First-principles data

reaction MoCp(CO)2(NO)* → MoCp(CO)2* + NO* on Mo(110) precovered with 6.8 O per nm², supercell area of 1.75 nm² by harmonic transition-state theory on rev-vdW-DF2 (remark: this method missed its lab check on clean surfaces' barriers; an adsorbed state may be short-lived; only an estimate, as no saddle converged; may be too fast, as any rise to the separated fragments isn't counted) → base-10 logarithm of the forward reaction rate constant in s⁻¹ at 200 °C 2.4, base-10 logarithm of the forward reaction rate constant in s⁻¹ at 300 °C 4.3, base-10 logarithm of the forward reaction rate constant in s⁻¹ at 400 °C 5.6
anatase TiO2 supercell of 16 formula units with 1 Sc and 1 P substituting for Ti, minimum-energy configuration among those examined, symmetry P1, at zero applied stress, ideal anatase axes ordered a ≤ b by GGA-PBEsol (remark: not checked against measurements) → unit cell parameter a 3.706 angstrom, lattice constant b 3.826 angstrom, unit cell parameter c 9.708 angstrom, formula-unit volume 34.42 Å³, largest departure of a unit-cell angle from 90° 0.1 deg
WF6/Ge(111):H, with each top-layer Ge bonded to a single H, not dissociated, surface concentration 0.80E14 cm-2 by r²SCAN+rVV10 (remark: not checked against measurements; the gap nearly closes, so it's sensitive to the cell and method) → adsorption energy, negative when adsorption is favourable -0.25 eV
N substituting for O, with F added, near the a-Al2O3/a-InGaZnO4 interface, a-InGaZnO4 side of interface 1, d = 6.5 Å by TASK (remark: one site in one model; one charge is only metastable; the glass itself may hold the carrier; includes a wider rearrangement of the stack; its depth differs with its charge; the same calculation in HSE06 missed its lab check) → (0/-1) charge transition level above the a-InGaZnO4 VBM 2.63 eV
anatase TiO2:Sb (I41/amd) with Sb_Ti on 3.12% of Ti sites, 9.1×10²⁰ cm⁻³, periodic dopants in charge state q = 0, undoped lattice parameters from r2SCAN, w/o SOC by LAK on r²SCAN geometries (remark: not checked against measurements) → rigid-band Fermi level above the CBM of the pristine host at the same electron density 0.308 eV, DOS at the Fermi level in the rigid-band approximation (undoped host, same electron density) 5.4e+21 per eV per cm³
near-interfacial O_i defect in the SiO2-on-4H-SiC(11-20) structure, 0.4 Å into the amorphous SiO2 from interface 2, bonded to 1 C + 2 Si at charge 0, bonded to 2 Si at charge -2, Fermi level at the VBM of 4H-SiC, against O2 molecules by r2SCAN meta-GGA (remark: one site in one model; its rebonding leaves an atom further out short of a bond; not checked against measurements) → ΔEf, charge state -2 3.31 eV
unpassivated InAs(110) surface, etch step (*As)2(*AsF)InF → the surface without it + InF(g) (InF leaving; once the site has reacted with 1 F2), 1.57 nm² supercell by RPBE//r²SCAN+rVV10 (remark: not checked against measurements) → reaction energy including product desorption 1.15 eV, product desorption energy 0.88 eV
Al2O3/cation-terminated In0.5Ga0.5As(001), Ga atom (bonded to 2 O at 1.84 to 1.85 Å and 2 As at 2.42 to 2.46 Å; 1.9 Å from the defect's centre; 0.9 Å into the In0.5Ga0.5As from the interface) at an O vacancy (charge +2; at the interface) in a stack by PBEsol ΔSCF on HSE06 geometries (remark: atoms' shifts narrowly missed their lab check; one small model of the interface; the alloy is an ordered stand-in) → ΔEB(Ga 2p) relative to the same atom in the defect-free system 0.37 eV, contribution of initial-state effects to the gallium 2p XPS shift compared with the same atom without the defect 0.40 eV, final-state component of the Ga 2p CLS vs. the same atom in the defect-free cell -0.03 eV
amorphous In-Ga-Zn oxide (In:Ga:Zn = 5:1:3), O atom (bonded to 3 In and 1 Zn; to 4 In without the defect; 1.46 Å from the defect) at an O vacancy with one H 3.7 Å away (charge +1; as H on metal; the missing O was bonded to 3 In and 1 Zn; the metals nearest to the vacant site are Zn at 1.6 Å, In at 2.1 Å, In at 2.6 Å, Zn at 3.0 Å and In at 3.0 Å) by r2SCAN meta-GGA (remark: not checked against measurements; a learned potential made the glass; without the cell's charged background, about 0.2 eV higher per unit of positive charge; with the core hole its sign may differ) → O 1s BE shift (initial state only) vs. mean O BE of the defect-free film -0.06 eV, initial-state O 1s core-level binding energy shift relative to the same atom in the defect-free structure -0.30 eV
the reaction Al(C2H5)3* → Al(C2H5)2* + C2H5* on Al-terminated RuAl(100) precovered with 5.6 Cl per nm², 1.07 nm² cell by optB88-vdW//rev-vdW-DF2 (remark: the same calculation in rev-vdW-DF2 missed its lab check on clean surfaces' barriers; the search may have missed a lower arrangement of the layer) → activation energy from the adsorbed reactant 0.26 eV
hydroxylated monoclinic HfO2(001), with 7.6 bridging OH per nm², surface Hf atom (bonded to 6 O, and to N of the adsorbate; 0.9 Å below the adsorbate-free surface's top heavy atom) beside the adsorbed product of the step O-H* + Ta(NtBu)(NEt2)3 → O-Ta(NtBu)(NEt2)2* + HNEt2, coverage 0.95 per nm² by PBEsol ΔSCF on r²SCAN+rVV10 geometries (remark: its lab check passed, but had no case like this; its calibration, in a metal, may not carry over; the product may have lower forms; less sure for a transition metal in a compound) → Hf 4f7/2 binding energy (referenced to the vacuum level of the adsorbate-free surface, calibrated to one measured line) 20.93 eV
sinoite (N2OSi2), Cr_Si, charge -1, spin 3/2, about C1 symmetry, nucleus: Si with 1 O at 1.63 Å and 3 N at 1.67 to 1.74 Å, 3.06 Å from the atom with the most spin by r²SCAN on HSE06 geometries → integrated spin magnetization in the atom's Voronoi volume 0.009 electrons
isolated Co adatom on V(110) by GGA-PBEsol (remark: functionals disagree on its spin) → adatom–V bond length (shortest) at the lowest-barrier diffusion transition state 2.14 angstrom, height above the topmost atom of the clean surface at the saddle point of the lowest-barrier hop 1.60 angstrom, net Bader charge at the saddle point of the lowest-energy hopping path -0.61 e, magnitude of the adatom's Hirshfeld magnetic moment (spin only) at the easiest hop's transition state 0.00 Bohr magnetons
RhAl(001)/KNbO3(001)/RhAl(001) capacitor (P4mm film, Rh-terminated electrodes) under short-circuit boundary conditions, 16 cation planes thick, ending in NbO2 below and KO above, CsCl-type RhAl strained to fit the film, abrupt single-domain model, polarized toward the top interface, reached by spontaneous reversal from the opposite polarity, planes counted from the interface that the polarization points away from by r²SCAN+rVV10 (remark: not checked against measurements; the electrode is strained by up to 5.6%) → cation–anion polar displacement along the film normal in cation plane 13 0.15 angstrom, cation–anion polar displacement along the film normal in cation plane 14 0.08 angstrom, cation–anion polar displacement along the film normal in cation plane 15 0.16 angstrom, cation–anion polar displacement along the film normal in cation plane 16 -0.20 angstrom
bare Cu(111), surface Cu atom (bonded to 9 Cu, and to N of the adsorbate; 0.2 Å above the adsorbate-free surface's top heavy atom) beside intact adsorbed HNEtMe, coverage 1.14 per nm² by r²SCAN on r²SCAN+rVV10 geometries → net Bader charge of the copper atom in the ground state 0.16 e, Bader atomic charge q(Cu) in the core-hole final state, hole charge counted 0.66 e
first saddle point on the reaction path for Zn–Te bond rupture by HF in water-solvated Zn(OH)(H2O)2-TeH (cluster model for ZnTe), 3 further explicit waters, etchant at 1 mol/L, a path on which the metal first binds the new group; at this point: Zn-F forms by B3LYP-D4/C-PCM → Zn–Te distance to the leaving group 2.660 angstrom, imaginary frequency (absolute value) 102 cm-1, d(Zn–F) of the forming bond 2.372 angstrom, ∠(forming bond, bond to LG) 168 deg
β-Si3N4(0001) with 6.0 NH2 and 6.0 NH per nm², etch step (*N)SiF3 + COF2(g) → *N(COF) + SiF4(g) (COF2 breaking the last Si-N back bond; once the site has reacted with 2 HF; the site also has a dative bond), 1.50 nm² cell by rev-vdW-DF2//r²SCAN+rVV10 (remark: not checked against measurements; other bonds change too; the reference surface relaxed to a lower form) → ΔE_rxn with reactants and products at infinite separation -1.03 eV
the product complex of the gas-phase ligand exchange Ta(CH3)2Br3 + Al(CH3)3 → Ta(CH3)3Br2 + Al(CH3)2Br, singlet by PBE0-D3(BJ)//ωB97X-D3(BJ) (remark: not checked against measurements) → enthalpy relative to the separated reactants at 298 K -69.0 kJ mol⁻¹
transition state of the gas-phase abstraction Cu(P(CH3)3)(acac) + Cl → Cu(CH3C(O)CHC(CH2)O)(P(CH3)3) + HCl, doublet path; acac: acetylacetonate by ωB97X-D3(BJ) → length of the C-H bond being cleaved 1.31 angstrom, Mayer bond order of the scissile carbon–hydrogen bond 0.51, bond-forming Cl···H distance 1.53 angstrom, Cl–H Mayer bond order (forming bond) 0.52
first transition structure for scission of the Si-O bond of Si(OH)2F-OSi(OH)3, a molecular model of SiO2, by the F⁻ ion in water, 6 further explicit waters, etchant at 1 mol/L, associative path; at this point: Si-F forms by B3LYP-D4/C-PCM → Si–O distance to the leaving group 1.630 angstrom, imaginary frequency (absolute value) 193 cm-1, d(Si–F) of the forming bond 2.308 angstrom, ∠(forming bond, bond to LG) 83 deg
(0001)-oriented wurtzite-phase ZnO, surface-hydroxylated to 5.6 bridging OH groups/nm², surface O atom (bonded to H and Zn, and to Al of the adsorbate; donating an H bond to O; 0.6 Å above the adsorbate-free surface's top heavy atom) beside reacted AlEt3 (split into C4H10Al (on O) and C2H5 (on Zn)), surface coverage 0.92 nm⁻² by r²SCAN ΔSCF on r²SCAN+rVV10 geometries (remark: its lab check passed, but had no case like this; the slab has an unscreened polarization field; the slab's own field lowers the top's lines by roughly 0.2 eV against the substrate's; other products may be lower) → O 1s binding energy (referenced to the vacuum level of the adsorbate-free surface, calibrated to one measured line) 534.60 eV, XPS chemical shift of O 1s from the substrate component 1.33 eV, O 1s BE shift from the substrate line (initial-state part only) 0.01 eV
Ru(0001)-(1×1)-H with H in all fcc hollows, Si atom (bonded to H and 2 Cl, and to 3 Ru of the surface) of intact adsorbed SiCl2, surface coverage 0.99 nm⁻² by RPBE ΔSCF on r²SCAN+rVV10 geometries (remark: its lab check passed, but had no case like this; a bond of the surface opens) → Si 2p3/2 BE (vs. EF, one-point calibration to experiment) 100.89 eV
Zn substituting for Si near the a-SiO2/a-InGaZnO4 interface, d = 2.1 Å from interface 2 into a-SiO2, local coordination 4 × O by HSE06 hybrid DFT (remark: one site in one model; one charge is only metastable; includes a wider rearrangement of the stack; involves a charge at which the stack's own anions bond to each other; not converged with the cell's size; this method missed its lab check; includes rebonding) → ΔQ (+1/0) 34.3 amu^½ Å
bare (10-10) facet of GaN, band of the antisymmetric Ga-N stretch of N bonded to three Ga and Hf (mixed with the symmetric Hf-N stretch of N bonded to three Ga and Hf; the highest in wavenumber of 3 such; one mode per cell) at the reacting site after the step Hf(NMe2)4 → Hf(NMe2)3* + NMe2*, 1.0 nm² surface cell by GGA-PBEsol (remark: the product may have lower forms) → mean length of the bonds involved in the stretch 1.939 angstrom
non-crystalline Al2O3 layer over a non-crystalline SiO2 underlayer, O atom (bonded to 2 Al at 1.71 to 1.72 Å with an angle of 167°; 3.3 Å from the defect's centre; 4.7 Å into the amorphous Al2O3 from the interface) at an O vacancy with added 2 H (charge +4; 2.0 Å into the amorphous Al2O3 from the interface) in a stack by HSE06 ΔSCF (remark: atoms' shifts narrowly missed their lab check; one small model of the interface; includes a wider rearrangement of the stack; an unsure alignment; atoms move off their sites; the passivant doesn't stay bonded at the defect) → O 1s binding energy shift relative to the average inside the defect-free amorphous Al2O3 1.30 eV
reaction of HF2⁻ with Si(OH)3-SiH2CH3 in water breaking the Si-Si bond (cluster model of carbon-doped Si), with 3 extra explicit water molecules and 1 M etchant, via an associative route by PBE0-D3(BJ)/SMD//B3LYP-D4 (remark: this method missed its lab check) → ΔGRC relative to isolated reactants (T = 25 °C) 8.5 kJ mol⁻¹, relative Gibbs energy of TS1 (Si-F bond forming and H transfer, 25 °C, separated reactants taken as zero) 59.4 kJ mol⁻¹, ΔG(INT) vs. separated reactants (adduct, 25 °C) 33.0 kJ mol⁻¹, Gibbs energy ΔG of the second TS (silicon–silicon bond cleavage and hydrogen transfer) relative to the separate reactants at 25 °C 88.4 kJ mol⁻¹, G_rel of the product complex (25 °C, reference: infinitely separated reactants) -92.4 kJ mol⁻¹
transition state 1 of Si-N bond cleavage in Si(NHSiH3)2(NH2)-NH2, modelling silicon nitride, by HF with H3PO4 in water, 3 further explicit waters, etchant at 1 mol/L, its parts already together, associative path; at this point: Si-F forms by ωB97M-V/SMD//B3LYP-D4 → Si-N Wiberg bond order (bond to the leaving group) 0.61, IAO charge on the central Si atom 1.80 e, IAO partial charge of the leaving nitrogen atom -0.80 e, Wiberg bond order (WBO) of the forming silicon–fluorine bond 0.07
3C-CSi, Mn_Si, 3C polytype, charge -2, spin 5/2, about Td symmetry, nucleus: C with 4 Si at 1.88 to 1.89 Å, 5.66 Å from the atom with the most spin, mean of 4 alike by r²SCAN on HSE06 geometries (remark: in a test radical the isotropic part was over 25% off the all-electron value) → carbon-13 contact hyperfine coupling 0.96 MHz, dipolar part of the ¹³C hyperfine interaction, (A∥ − A_iso)/2 0.08 MHz
protonolysis reaction BBr3(g) + CH3SH(g) → BBr2SCH3(g) + HBr(g) by ωB97M-V//ωB97X-D3(BJ) → 298 K reaction enthalpy -20.3 kJ mol⁻¹, Gibbs free energy of reaction at 100 °C and 1 bar -15.8 kJ mol⁻¹, Gibbs free energy of reaction at 200 °C and 1 bar -14.6 kJ mol⁻¹, Gibbs free energy of reaction at 300 °C and 1 bar -13.5 kJ mol⁻¹, Gibbs free energy of reaction at 400 °C and 1 bar -12.5 kJ mol⁻¹
wurtzite BeO (P63mc), F on O's site next to interstitial H, charge -2, Cs symmetry, local vibrational mode: the 3rd highest of 3 by r2SCAN meta-GGA → change in harmonic wavenumber upon deuteration at the defect's H site -452.1 cm-1, H/D wavenumber ratio in the harmonic approximation on deuteration of the defect 1.375
2H-MoS2 (P6_3/mmc), (O_S + O_S) complex, 2H polytype, at the measured lattice, charge 0, D3h symmetry, local vibrational mode: the 2nd highest of 4, shared by the defect's O and O by GGA-PBEsol → harm. freq. 517 cm-1
the aqueous half-reaction [SnCl2(H2O)4]²⁺ + 2 e⁻ ⇌ [SnCl2(H2O)] + 3 H2O by LC-ωPBE-D3(BJ)/SMD//B3LYP-D4 with no outer waters and a literature proton hydration energy (remark: the same calculation in ωB97M-V/SMD missed its lab check; the method's mean absolute error on like measurements is 0.44 V) → standard potential E° vs. SHE 0.73 V